Calculated properties

Formula & Case & Functional & Remark & Result \\
\hline
interphase-boundary diffusion of Cu along coincidence-matched Ru(0001)/N-terminated TiN(111) & 16:13 surface unit cells, twist angle 13.9°, in-plane strain in TiN of 0.3% and 0.3% & DFT-PBEsol & the same calculation in r2SCAN missed its lab check; an idealized interface; not relaxed in its magnetic state & relative energy of the substitutional Cu–vacancy pair on Ru sites, referenced to the most stable Cu state there 0.98 eV \\
reaction Ni(dmap)2* → Ni(dmap)* + dmap* on Al/Ni-terminated NiAl(110) precovered with 1.8 CH3CH(CH2)CH3 per nm² & 1.64 nm² cell, dmap: 1-dimethylamino-2-propoxide & r2SCAN+rVV10//rev-vdW-DF2 & the same calculation in rev-vdW-DF2 missed its lab check on clean surfaces' barriers; the path may rise further; only an estimate, as no saddle converged; DFT didn't follow the whole path & energy barrier for the surface reaction from the adsorbed initial state 0.22 eV \\